DFT results

RuNiSr2O6 (I4/m) was studied in r2SCAN+U, where its Fermi-level density of states equals 0.48 per eV per atom.

Within r2SCAN+rVV10, SnLa6As2Se3 (C2/m) is found to have a stiffness matrix element C44 of 68.9 GPa, a stiffness matrix element C55 of 31.1 GPa, a stiffness matrix element C66 of 28.0 GPa, a stiffness matrix element C15 of 20.0 GPa, a stiffness matrix element C25 of -9.5 GPa and a stiffness matrix element C35 of -7.3 GPa.

Li2Cs2P2Se6 (C2/m) was studied in r2SCAN+rVV10, where its electron band mass equals 0.57 m0.

Bi2PdRhSr (P21/m) was studied in r2SCAN+rVV10, where its main component V_zz of the EFG tensor at Sr equals 1.82 ×10²¹ V/m², its electric field gradient asymmetry η at the strontium nucleus equals 0.86, its magnitude of the Sr quadrupole coupling constant equals 13.4 MHz, its highest Sr NQR frequency equals 2.10 MHz, its main component V_zz of the EFG tensor at Rh equals 1.27 ×10²¹ V/m² and its electric field gradient asymmetry η at the rhodium nucleus equals 0.37.

AgGaSn2 (P4/mmm) was studied in r2SCAN meta-GGA, where its unscreened plasma energy of the conduction electrons equals 8.49 eV, its smallest eigenvalue of the unscreened plasma frequency tensor equals 6.63 eV, its energy of the lowest-lying plasmon equals 12.89 eV, its quasi-static Q_LSPR (−ε_1/ε_2) at 633 nm equals 0.92, its solar absorptance of an opaque sample equals 17 % and its visible light transmittance of a 10 nm film equals 11 %.

Gd6C3Cl5 (C2/m) was studied in HSE06 hybrid DFT, where its computed energy gap equals 0.00 eV.

SnZnPd4Sc2 (R-3m) was studied in r2SCAN meta-GGA, where its ρλ figure of merit along the worst transport axis equals 23.8 ×10⁻¹⁶ Ω m².

Bi2AgFr5 (R-3m) was studied in r2SCAN+rVV10, where its main component V_zz of the EFG tensor at Ag equals -18.8 ×10²¹ V/m², its electric field gradient asymmetry η at the silver nucleus equals 0.00, its main component V_zz of the EFG tensor at Bi equals 18.6 ×10²¹ V/m², its electric field gradient asymmetry η at the bismuth nucleus equals 0.00, its magnitude of the Bi quadrupole coupling constant equals 189 MHz and its highest Bi NQR frequency equals 31.6 MHz.

ordered Ba0.75Sr0.25Cl2 (I4/mmm) was studied in HSE06 hybrid DFT, where its computed energy gap equals 6.61 eV.

Li3SrNbN3 (R-3) was studied in r2SCAN meta-GGA, where its E above hull equals 58 meV/atom, its energy of cohesion equals 4.36 eV per atom and its density equals 3.78 g/cm3.

FeReP (Pnma) was studied in r2SCAN meta-GGA, where its shear elastic modulus equals 176 GPa, its elastic modulus equals 444 GPa, its lateral contraction ratio ν equals 0.26, its density equals 13 g/cm3, its bulk modulus of elasticity equals 311 GPa and its A^U equals 0.12.

Within r2SCAN meta-GGA, TbRuSi (Pnma) is found to have an intraband plasma frequency of 2.86 eV, a root-mean-square Fermi velocity of 2.69 ×10⁵ m/s, a λ × ρ_0 of 18.0 ×10⁻¹⁶ Ω m², a min. plasma freq. of 2.01 eV, a largest principal value of ω_p of 3.41 eV and a product of bulk resistivity and mean free path (ρ_0λ) along the optimal axis of 13.8 ×10⁻¹⁶ Ω m².

CuRb3Se2 (R-3c) was studied in r2SCAN+rVV10, where its formation energy from the elements equals -1.03 eV per atom.

Within r2SCAN meta-GGA, Zn15Pd2Sr2 (R-3m) (remark: metallic, and in good metals electrons carry most of the heat) is found to have an electronic contribution to the thermal conductivity at 300 K (Wiedemann–Franz law) of 29 W/m·K, a B/G of 1.97, a longitudinal sound velocity v_L of 4.25 km s⁻¹, a speed of sound (transverse waves) of 2.34 km s⁻¹, a Debye-averaged speed of sound of 2.60 km s⁻¹, a T_Debye of 305 K and a minimal lattice thermal conductivity (k_min) of 0.77 W/m·K.

Within r2SCAN meta-GGA, Cu6Zr2Mg (P6/mmm) is found to have an unscreened plasma energy of the conduction electrons of 4.78 eV, a smallest eigenvalue of the unscreened plasma frequency tensor of 4.17 eV, an energy of the lowest-lying plasmon of 13.96 eV, a quasi-static Q_LSPR (−ε_1/ε_2) at 633 nm of 0.69, a solar absorptance of an opaque sample of 33 % and a visible light transmittance of a 10 nm film of 31 %.

Within r2SCAN+rVV10, C9H10EuNO12 (P-1) is found to have an E above hull of 112 meV/atom, an energy of cohesion of 5.08 eV per atom and a density of 2.43 g/cm3.

Within r2SCAN with spin–orbit coupling, aluminum oxide bromide (Pca21) is found to have a valence-band spin splitting of 0.00 meV, a linear-in-k valence-band spin-splitting parameter of 0.05 eV Å and a SOC-induced conduction-band spin splitting of 0.00 meV.

Within r2SCAN meta-GGA, ZnNi2CoSc4 (R-3m) is found to have a mean atomic volume of 16.4 Å^3/atom.

Within r2SCAN+U, K2CuHgF6 (I4/m) is found to have a closest Cu–F contact distance of 1.91 Å, a closest Hg–F contact distance of 2.16 Å and a closest K–F contact distance of 2.72 Å.

Ni7Co3 (Amm2) was studied in r2SCAN meta-GGA, where its nearest-neighbour Co–Co distance equals 2.43 Å, its closest Co–Ni contact distance equals 2.43 Å and its nearest-neighbour Ni–Ni distance equals 2.44 Å.

CeMgRuRh (Pmmm) was studied in r2SCAN meta-GGA, where its main component V_zz of the EFG tensor at Mg equals -0.61 ×10²¹ V/m², its electric field gradient asymmetry η at the magnesium nucleus equals 0.26, its magnitude of the Mg quadrupole coupling constant equals 2.94 MHz, its highest Mg NQR frequency equals 0.870 MHz, its main component V_zz of the EFG tensor at Ru equals -11.5 ×10²¹ V/m² and its electric field gradient asymmetry η at the ruthenium nucleus equals 0.47.

Fe3Ir4 (I4/mmm) was studied in r2SCAN meta-GGA, where its unscreened plasma energy of the conduction electrons equals 5.37 eV, its smallest eigenvalue of the unscreened plasma frequency tensor equals 3.24 eV, its quasi-static Q_LSPR (−ε_1/ε_2) at 633 nm equals 0.32, its solar absorptance of an opaque sample equals 29 %, its visible light transmittance of a 10 nm film equals 13 % and its bandwidth of hyperbolic dispersion equals 0.00 eV.

Within r2SCAN meta-GGA, In3Au10Ca4 (Cmce) is found to have a bandwidth of hyperbolic dispersion of 0.00 eV and an average interband contribution to Im(ε) in the 800–2500 nm range of 65.

Within r2SCAN meta-GGA, Zn6PdSr2 (P-3m1) is found to have a bulk modulus K of 54 GPa.